First-principles data

the AuScGe (0001) surface (P63mc, hexagonal) was studied in r²SCAN, where its surface energy equals 1.31 J/m².

Within r²SCAN, the BaRb4F5 (1 1 0) surface (I4/m, tetragonal) is found to have a surface energy of 0.14 J/m².

Within r²SCAN+rVV10, the protactinium pentachloride (0 1 0) surface (C2/c, monoclinic) is found to have a surface energy of 0.10 J/m².

the pyrite-type copper disulfide (2 0 1) surface was studied in r²SCAN, where its surface energy equals 0.43 J/m².

the Ga3CuHf2 (3 1 0) surface (Cm, monoclinic) was studied in r²SCAN+rVV10, where its surface energy equals 1.91 J/m².

the yavapaiite-type BaGeP2O8 (0 0 1) surface (C2/m, monoclinic) was studied in r²SCAN, where its surface energy equals 0.86 J/m².

Within r²SCAN, the (0001) surface of 10H-SiC (P3m1) (remark: may be polar) is found to have a surface energy of 4.29 J/m². Experiment gives SiC (hexagonal, P63mc) a mean surface energy of 3 J/m².

the Ag3Pd4 (0 1 5) surface (Immm, orthorhombic) was studied in r²SCAN, where its surface energy equals 1.36 J/m².